DFT results

ordered YP$_{0.2}$As$_{0.8}$ [No. 71], under biaxial strain of +2.4% in the (001) plane by GGA-PBEsol -> DOS within ~0.2 eV of E$_F$ 0.116 states/eV per atom, E$_{strain}$ 13.24 meV/atom, average of the two in-plane principal stresses (tension taken as positive) 3.783 GPa